r²SCAN predicts that a neutral aluminum antisite on the yttrium site (AlY) in monoclinic AlY2Si2 [C2/m] (35-atom cell) has an electronic DOS in a window of about ±0.4 eV centered on the Fermi energy of 0.391 states/eV per atom. AM05 gives a niobium-for-titanium substitution (Nb_Ti) in rhombohedral TiVCN [R3m] (1 in 7) an electronic DOS in a window of about ±0.4 eV centered on the Fermi energy of 0.428 states/eV per atom. RPBE gives tetragonal Ni3Ru3ZrSc [P-4m2] an electronic DOS in a window of about ±0.4 eV centered on the Fermi energy of 1.034 states/eV per atom. GGA-PBEsol predicts that hexagonal Ru3Re [P63/mmc] has an electronic DOS in a window of about ±0.4 eV centered on the Fermi energy of 0.691 states/eV per atom.